Simulation summary

Q: What does SevenNet-0+D3(BJ) (machine-learned potential) give for ScLuSi2O7 (space group C2, monoclinic)?
A: The bulk modulus B is 149 GPa.

Q: What does HSE06@PBE give for ordered W0.25Mo0.75S2 (space group Pmm2, orthorhombic)?
A: The calculated energy band gap is 1.27 eV.

Task: estimate the DFT-LDA result for CaSi2 (space group I4_1/amd, tetragonal).
Answer: density of electronic states g(E) within roughly 0.2 eV on either side of the Fermi level 0.253 states/eV per atom and relative total energy (R-3m phase taken as zero) 0.48 meV per atom

Task: estimate the DFT (PBE) result for Cu4AgAs3S4 (space group Pm, monoclinic) (under 4 GPa pressure).
Answer: longest S bond length in the first coordination shell 2.475 Å and relative change in volume ΔV/V0 -8.062 %

Q: What does DFT (PBE) give for TaNb2Ru9 (space group P4/mmm)?
A: The formation energy is -0.16 eV/atom.

Q: What does DFT (PBEsol) give for half-Heusler PtYSb (remark: without LO-TO splitting)?
A: The ω_max(Γ) is 185 cm⁻¹.

Q: What does MACE-MPA-0+D3(BJ) (machine-learned potential) give for ordered ZnS0.5Se0.5 (space group P-4m2, tetragonal) (P-4m2 configuration, 33% heteroatomic pairs)?
A: The average volume per atom is 21.1 Å³ per atom.

Q: What does rigid-ion Morse (force field) give for ScAlO3 (space group R3c) (-1.5% biaxial strain in the (0001) plane)?
A: The strain energy per atom is 7.055 meV per atom and the half-trace of the in-plane stress tensor (compression negative) is -7.629 GPa.